Computed values

At the r2SCAN molecular dynamics level, the recoil ejection of O from the surface of initially clean Al(111) with 4.8 O atoms added per nm² (T = 0 K, cell area A = 0.83 nm², E_recoil = 9.763 eV, outward and ⊥ surface, O bound to 3 substrate Al atoms, height −0.01 Å relative to the topmost atom, single trajectory) shows a spin moment inside the atomic spheres of the oxygen at 5.07 fs of 0.00 μB, a spin moment inside the atomic spheres of the oxygen at 10.79 fs of 0.00 μB, a spin moment inside the atomic spheres of the oxygen at 16.62 fs of 0.66 μB, a spin moment inside the atomic spheres of the oxygen at 25.4 fs of 0.98 μB, a spin moment inside the atomic spheres of the oxygen at 36 fs of 1.15 μB and a spin moment inside the atomic spheres of the oxygen at 46.19 fs of 1.22 μB.